- Ta2N in P-31m, Ir on Ta's site: optB86b-vdW on r2SCAN geometries (remark: not checked against measurements) solution energy (against bulk Ir and bulk Ta) 2.62 eV
- added Mo atom in a-La2Si2O7, charge +4, Fermi level at mid-gap, mean over cells' lowest sites: DD-PBE0 on r2SCAN geometries (remark: not checked against measurements; a learned potential made the glass) solution energy (against a free Mo atom) -5.94 eV
- added W atom in hydrogenated amorphous silicon carbide with 42% H (SiC:H), charge 0, mean over cells' lowest sites: DD-PBE0 on r2SCAN geometries (remark: not checked against measurements; the glass is a bond-switching model) solution energy (against a free W atom) -4.40 eV
- NbC in Fm-3m, Be on C's site, rich limits set by the pure elements or spontaneous vacancies, ignoring other compounds: DFT-r2SCAN (remark: not checked against measurements) solution energy (Nb-rich, Be from bulk Be) 1.64 eV, solution energy (C-rich, Be from bulk Be) 1.70 eV